DFT results

[r2SCAN] Li3Be3SiAs2 (P-6m2): calculated band gap = 0.0 eV
[strained cells' stresses (r2SCAN)] wolframite InTaO₄ (P2/c, No. 13), temperature: 300, bands: hse06, carriers: holes, doping: 19: longitudinal modulus, as AMSET was given it = 292 GPa
[PBEsol] La2CuZn (Fm-3m): volume = 24 Å³ per atom
[r2SCAN+rVV10 with independent particles and HSE06's gap] hexagonal Cs₃Sn₂Br₉ (P6₃mc, No. 186): electronic permittivity by independent particles = 4.06, spread of the onset of absorption between polarisations = 0.00 eV, limiting solar efficiency of a film 50 nm thick = 4.7 %, absorption coefficient at 589 nm = 0.00 per μm
[r2SCAN] half-Heusler LiMgSb: density = 3.52 g/cm³, energy above competing phases = 215 meV/atom, cohesive energy = 2.43 eV/atom
[r2SCAN] orthorhombic Zr₃TiO₈ (Fmm2, No. 42): formation energy = -3.6 eV per atom
[optB86b-vdW] tetragonal InGaS₂ (I4/mcm, No. 140): volume = 23 Å³ per atom
[r2SCAN] trigonal BaYIO₆ (P312, No. 149): largest coupling of a longitudinal thickness vibration = 0.9 %, largest longitudinal piezoelectric strain coefficient = 5.7 pC/N, largest longitudinal piezoelectric stress coefficient = 0.37 C/m², largest transverse coefficient e31,f of a clamped film = 0.59 C/m², largest longitudinal piezoelectric voltage coefficient = 61.2 mV m/N, largest harvesting figure e31,f²/ε = 3.8 GPa
[r2SCAN] NH4In2Br3 (P-42m): volume = 19 Å³ per atom
[HSE06] tetragonal LiCuSe (P4/nmm, No. 129): formation energy = -0.8 eV per atom
[r2SCAN] monoclinic TlSbS₂ (Pm, No. 6): density-of-states mass of the electrons = 0.39 mₑ, electron mass in the lightest direction = 0.26 mₑ, electron mass in the heaviest direction = 0.74 mₑ, electrons' distance to the next band at their edge = 1.21 eV, density-of-states mass of the holes = 0.53 mₑ, hole mass in the lightest direction = 0.31 mₑ
[r2SCAN+rVV10] KMg4As3 (P4/mmm): energy above competing phases = 29 meV/atom
[r2SCAN] tetragonal Cs₂HgI₂F₂ (I4/mmm, No. 139): electronic permittivity by r2SCAN = 3.44
[r2SCAN] orthorhombic Hf₃HF₁₁ (Ibam, No. 72): density = 6.78 g/cm³, energy above competing phases = 117 meV/atom, cohesive energy = 5.72 eV/atom
[r2SCAN] tetragonal NbFeRu₂ (P4/mmm, No. 123): formation energy = -0.2 eV per atom
[HSE06] tetragonal LiGa₃Sb₂Se₂ (P4̄m2, No. 115): calculated least direct gap = 0.71 eV